mBJ predicts that ordered In₀.₅Ga₀.₅N (space group P3m1, #156) has a computed offset of the smallest direct gap above E_g from the modified Becke–Johnson (mBJ) potential of 0.00 eV. mBJ predicts that Na1 S3 Si1 Sr3 (space group Pban, #50) has a computed offset of the smallest direct gap above E_g from the modified Becke–Johnson (mBJ) potential of 0.34 eV. mBJ predicts that N1 O1 P1 (space group I2₁2₁2₁, #24) has a computed offset of the smallest direct gap above E_g from the modified Becke–Johnson (mBJ) potential of 0.43 eV.